According to HSEsol, the (110) surface of MgY3Pd2CuAl2 (Amm2) (7.5 Å film) has a work function of 3.30 eV. According to DFT-HSE06, the (100) surface of Zr2PtGe2 (P4/mbm) (13.1 Å film) has a work function of 3.47 eV. According to PBEsol+SOC, a (001)-oriented surface of Ta$_{2}$PtPd$_{4}$ (#12) (12.6 Å thick) has a work function of 4.77 eV. At the HSEsol level, a (110)-oriented surface of YSc$_{2}$Pd$_{3}$ (#123) (7.1 Å thick) shows a work function of 3.49 eV. According to DFT-PBEsol, a (0001)-oriented surface of Pd$_{2}$Sn$_{4}$Sb (#166) (9.5 Å thick) has a work function of 4.20 eV. At the DFT-PBEsol level, a (110)-oriented surface of La$_{5}$NS$_{4}$ (#139) (8.6 Å thick) shows a work function of 2.24 eV. According to DFT-r2SCAN, the (100) surface of SrMgPdGe2 (I-4m2) (8.6 Å film) has a work function of 3.46 eV. According to DFT-PBEsol, a (110)-oriented surface of ZrAu$_{2}$Ga (#225) (9.3 Å thick) has a work function of 4.71 eV. According to SOGGA, a (100)-oriented surface of RuCoNi (#12) (10.5 Å thick) has a work function of 4.53 eV. According to DFT-HSE06, a film, in (100) orientation, of Pd$_{4}$Au$_{4}$Bi (thickness: approx. 9 Å, indexing: ordered cell, substitution: Cu for outermost Au) has a work function of 4.34 eV. At the DFT-PBEsol level, a (110)-oriented surface of IrNiSi (#216) (7.7 Å thick) shows a work function of 5.11 eV. At the BEEF-vdW level, a (110)-oriented surface of Fr$_{2}$Ni$_{3}$Te$_{4}$ (#69) (11.4 Å thick) shows a work function of 3.40 eV. At the SOGGA level, a (10$\bar{1}$0)-oriented surface of Zr$_{3}$Pt$_{2}$AuAl$_{3}$ (#189) (5.9 Å thick) shows a work function of 3.64 eV. According to r²SCAN+SOC, a (101)-oriented surface of Pt$_{2}$AgZn$_{2}$ (#127) (10.5 Å thick) has a work function of 4.50 eV. At the DFT-r2SCAN level, a (110)-oriented surface of Ta$_{5}$Fe (#123) (6.7 Å thick) (remark: doubtful) shows a work function of 4.67 eV. At the DFT-PBEsol level, an atomically thin sheet of HfSeTe shows a work function of 4.93 eV. At the DFT-r2SCAN level, the (010) surface of Ag2AsS3 (Imm2) (17.1 Å film) shows a work function of 5.64 eV. At the r²SCAN+rVV10 level, a (10$\bar{1}$0)-oriented surface of ScAl$_{2}$ (#194) (9.2 Å thick) shows a work function of 3.74 eV. At the DFT (LDA) level, a (110)-oriented surface of LaYAl$_{2}$ (#123) (5.2 Å thick) shows a work function of 3.15 eV. At the DFT-r2SCAN level, a (110)-oriented surface of ordered Ba$_{0.8}$Sr$_{0.2}$Au (#123) (8.3 Å thick) shows a work function of 2.43 eV. According to r²SCAN+SOC, a film, in (0001) orientation, of Hf$_{2}$Se (film thickness ~12 Å) has a work function of 4.19 eV. According to DFT-PBEsol, a film, in (100) orientation, of SrPtAuSn$_{2}$ (thickness: approx. 9 Å, indexing: ordered cell, substitution: In for outermost Sn) has a work function of 3.85 eV. At the SOGGA level, the (100) surface of ScRu4Sn3 (I4/mmm) (11.2 Å film) shows a work function of 4.53 eV. According to WC, a (110) film of NiAu2Zn (about 8 Å thick, with Ag for the outermost Au) has a work function of 4.34 eV. At the r²SCAN+SOC level, a (110)-oriented surface of Ta$_{8}$Au (#139) (6.8 Å thick) shows a work function of 4.75 eV. According to DFT-r2SCAN, a sheet of NbSe5 (Cmcm) (3 layers) (remark: doubtful) has a work function of 4.37 eV. At the vdW-DF2 level, a (100)-oriented surface of TiPtO$_{4}$ (#109) (9.7 Å thick) shows a work function of 7.01 eV. At the DFT-r2SCAN level, the (010) surface of Sr2Ag2In (C2/c) (12.2 Å film) shows a work function of 2.91 eV. At the WC level, the (110) surface of Mg3ZnIn2 (P4/mmm) (8.9 Å film) shows a work function of 3.62 eV. According to r²SCAN+SOC, a (001)-oriented surface of ZrTi$_{2}$Nb$_{6}$ (#12) (14.0 Å thick) has a work function of 4.48 eV. According to rev-vdW-DF2, a (100)-oriented surface of VRh (#65) (17.3 Å thick) has a work function of 4.77 eV. According to DFT (LDA), a (110)-oriented surface of RhNiCu$_{4}$ (#123) (7.3 Å thick) has a work function of 5.18 eV.